DFT results

When the (11-20) GaNiTlF6 surface [P312, trigonal] (7.8 Å thick film) is calculated with hybrid DFT (HSE06), the surface energy σ is 0.4 J m⁻². When Mo substituting for Au in A15 V3Au [Pm-3n] (1 in 8) is calculated with HISS, the DOS within ~0.4 eV of E_F is 0.557 states/eV per atom. When GaRuSr [P4/nmm, tetragonal] is calculated with HSEsol, the DOS within ~0.2 eV of E_F is 0.371 states/eV per atom. When a K(Ba) center in BaSe2S [P-42_1m, tetragonal] (1 in every 8 substituted) is calculated with hybrid DFT (HSE06), the calculated width of the largest electronic gap close to E_F is 1.957 eV and the calculated gap between the highest occupied and lowest unoccupied levels is 0.000 eV. We ran SevenNet-0 (machine-learned potential) on ordered ScPtGa1.5Al0.5 [Cm, monoclinic] (remark: without LO-TO splitting) and found that its highest phonon wavenumber at q = 0 (without LO–TO splitting) is 296 cm⁻¹. When the (001) BiIn4 surface [C2/m, monoclinic] (5.5 Å thick film) is calculated with HSE12s (remark: doubtful), the DOS within ~0.2 eV of E_F is 0.370 states/eV per atom. When an O(N) center (site 2 of 2) in B5N4P [Imm2, orthorhombic] (1 in every 20 substituted) is calculated with DFT (r2SCAN), the substitutional energy is 1.4 eV. When Pt3Fe [P6_3/mmc, hexagonal] is calculated with DFT (r2SCAN) (remark: doubtful), the spin polarisation of the electronic states near the Fermi level is -19.64 %. When an I(Te) center (site 1 of 2) in SnY4PTe2 [P2/m, monoclinic] (1 in every 8 substituted) is calculated with rMS-RPBEl, the DOS within ~0.4 eV of E_F is 0.341 states/eV per atom. We ran DFT (r2SCAN) on a V(Hg)[0] center (site 4 of 4) in ordered Mg0.125Hg0.5Zn0.375S [P3m1, trigonal] (supercell of 48 atoms) (remark: doubtful: the moment doesn't fit the electron count, so bands are partly filled on this k-mesh) and found that its calculated width of the largest electronic gap close to E_F is 0.762 eV and its calculated gap between the highest occupied and lowest unoccupied levels is 0.000 eV. When the (010) BiCd2Ag3O6 surface [C2/m, monoclinic] (5.1 Å thick film) is calculated with DFT-PBEsol, the calculated band-gap energy is 0.2 eV. When a H(i)[0] center in Ti12Zr6O [R-3m, rhombohedral] (38-atom supercell, referenced to the pure elements) is calculated with hybrid DFT (HSE06) (remark: doubtful: it includes the strain energy of another functional's geometry), the formation energy is -0.5 eV. When a Fe(Mo) center in PdMoTa2 [P4/mmm, tetragonal] (1 in every 8 substituted) is calculated with DFT-PBEsol, the substitutional energy is 0.7 eV. We ran hybrid DFT (HSE06) on Zr2PdNi3In2 [P-4m2] and found that its DOS within ~0.4 eV of E_F is 0.523 states/eV per atom. When the (010) Ba3Ge4 surface [Immm, orthorhombic] (7.5 Å thick film) is calculated with DFT (r2SCAN), the DOS within ~0.2 eV of E_F is 0.512 states/eV per atom. We ran DFT (r2SCAN) on the (100) perovskite VGdO3 surface (5.6 Å thick film) (remark: not the ground state) and found that its E_vac − E_CBM is 2.9 eV. When P substituting for Pb in rock-salt PbSe [Fm-3m] (1 in 16) is calculated with MS1, the calculated width of the largest electronic gap close to E_F is 0.641 eV and the calculated gap between the highest occupied and lowest unoccupied levels is 0.000 eV. Experimentally, undoped PbSe (halite, Fm-3m) has a band gap of 0.27 eV. We ran optB86b-vdW on the (110) CuMo surface [P4/mmm, tetragonal] (3.6 Å thick film) and found that its WF is 4.5 eV. When the (001) Sn2RhCa surface [Cmcm, orthorhombic] (7.5 Å thick film) is calculated with DFT-PBEsol, the WF is 4.0 eV. When Sr2TlInI6 [R3] is calculated with hybrid DFT (HSE06), the calculated width of the largest electronic gap close to E_F is 3.967 eV and the calculated gap between the highest occupied and lowest unoccupied levels is 3.967 eV. We ran DFT (r2SCAN) on the (010) surface of SrMg2O3 [Immm] (4.1 Å film) and found that its E_vac − E_CBM is 1.5 eV. We ran hybrid DFT (HSE06) on a (110) film of Y2CuGa (about 7 Å thick) and found that its WF is 3.7 eV. We ran SG4 on Zn substituting for Al in Sr3TiAl2O9 [P-3m1] (1 in 6) and found that its DOS within ~0.4 eV of E_F is 0.612 states/eV per atom. We ran HLE16 on the (001) WScN3 surface [P2_1/m, monoclinic] (15.0 Å thick film) and found that its ionisation energy is 6.7 eV. When an As(Zn) center in ZnN6 [C2, monoclinic] (1 in every 4 substituted) is calculated with DFT (r2SCAN) (remark: doubtful), the calculated width of the largest electronic gap close to E_F is 1.209 eV. We ran DFT-PBEsol on the (111) Ir6Zr2B surface [Fm-3m, cubic] (4.6 Å thick film) and found that its calculated band-gap energy is 0.0 eV. We ran PET-OMAD-S (machine-learned potential) on Cu3Sc3SiGe2 [P-62m, hexagonal] and found that its modulus of rigidity (Hill average) is 69.11 GPa, its E_VRH is 170.9 GPa, its C11 is 181.3 GPa, its C12 is 60.99 GPa, its C13 is 74.34 GPa and its C33 is 192.1 GPa. When an As(Al) center (site 2 of 3) in Al5W [P6_322, hexagonal] (1 in every 40 substituted) is calculated with N12, the DOS within ~0.4 eV of E_F is 0.225 states/eV per atom. We ran r2SCAN+D3(BJ) on Cl substituting for S (site 3 of 7) in TaW3S7Te [P3m1] (1 in 28) and found that its DOS within ~0.4 eV of E_F is 0.264 states/eV per atom. When Sr2ZnPAs [Cmc21] is calculated with PET-OMat-S (machine-learned potential), the lowest q = 0 optical phonon frequency ν_opt (minus sign if imaginary) is 69.09 cm⁻¹. When a Cu(i)[0] center in ZnCd5SeTe5 [Cm, monoclinic] (36-atom supercell, referenced to the pure elements) is calculated with DFT-PBEsol, the formation energy is 1.5 eV. When a (100)-cut slab of ZnAgHf (approximately 8 Å thick, indexed in the ordered unit cell, with Au on the outermost Ag sites) is calculated with DFT-PBEsol, the average nearest-neighbor distance is 2.702 Å, the distance between the outermost atomic planes is 6.598 Å and the nearest-neighbor distance between a substituted site and the rest of the film is 2.544 Å.